Calculated properties

Task: estimate the r2SCAN+rVV10 with HSE06 band edges result for a rhombohedral PtCoO2(01-12) contact on tetragonal NbBO4(100) (remark: this method failed a lab check: a barrier's change between two metals on one substrate).
Answer: Schottky barrier height for electrons 0.82 eV and Schottky barrier height for holes 3.49 eV

Q: What does r2SCAN+rVV10 give for InSe(0001) (P-6m2)/tetragonal Dy2O2Te(102)?
A: The work of separation per unit area is 0.38 J/m2, the shortest distance across the interface is 3.28 angstrom and the dipole potential step across the interface is 0.57 eV.

Task: estimate the DFT (r2SCAN) result for a Nb3Ge/c-BN(110) Schottky junction.
Answer: energy per unit interface area 3.44 J/m2

Q: What does HSE06 with spin–orbit coupling give for the Ge–Al0.5625Ga0.4375As0.75P0.25 heterointerface, (110) orientation, at the in-plane lattice constant of Ge (remark: this method failed a lab check: barrier for electrons)?
A: The conduction band offset Ec(Al0.5625Ga0.4375As0.75P0.25) − Ec(Ge) is 0.202 eV.